DFT results

| compound | method | remark | result |
|---|---|---|---|
| adsorbed HN(CH₃)₂ on Co(0001) | rev-vdW-DF2 | - | shortest bond from adsorbate N to surface Co 2.12 Å; C-N bond length within the adsorbate 1.48 Å |
| SiI2N(C(CH3)(NCH(CH3)2))(CH(CH3)2) adsorbed on Co/Si-terminated CoSi(100) | rev-vdW-DF2 | some starts fell apart, so it may be short-lived | shortest bond from adsorbate N to surface Co 1.99 Å; shortest bond from adsorbate N to surface Si 2.17 Å; shortest bond from adsorbate Si to surface Co 2.15 Å; shortest bond from adsorbate Si to surface Si 2.72 Å; shortest bond from adsorbate I to surface Co 2.60 Å; longest C-C bond length within the adsorbate 1.53 Å |
| N₂ adsorbed on the Co/Si termination of CoSi₂(110) | rev-vdW-DF2 | - | shortest bond from adsorbate N to surface Co 1.84 Å; N-N bond length within the adsorbate 1.12 Å |